{"formula": "Tl2NiC2O6", "sg": "No. 148", "xc": "PBE+U", "cell parameter a [Å]": 4.958, "cell parameter along the c axis [Å]": 24.95}
{"formula": "MoFe2Al", "sg": "No. 139", "case": "+0.75% biaxial strain in the (001) plane", "xc": "DFT-PBEsol", "cell parameter a [Å]": 4.169, "cell parameter along the c axis [Å]": 5.659, "theoretical density [g cm⁻³]": 7.922, "average distance from each atom to its closest neighbor [Å]": 2.519, "minimum first-shell distance around Fe [Å]": 2.519, "longest Fe bond length in the first coordination shell [Å]": 2.519}